Simulation summary

formula; symmetry; functional; result
BaSrHfZrO6; F-43m; PBE; "crystal density 6.674 g cm⁻³; mean nearest-neighbour (NN) spacing 2.262 Å; unit-cell parameter a 8.377 Å; average of the 3 shortest interatomic distances from the Ba site 2.962 Å"
YHf2V; Pmm2; optB88-vdW; magnetic moment 0.37 Bohr magnetons per atom